XeF2 adsorbate on a clean wurtzite ZnO(10-10) slab, coverage 0.75 per nm², intact; r2SCAN+rVV10 (remark: at best metastable, as a reacted form is lower in r2SCAN+rVV10); min. d(F–Zn), adsorbate F to surface Zn 2.06 angstrom; largest Xe-F bond length change upon adsorption 0.096 angstrom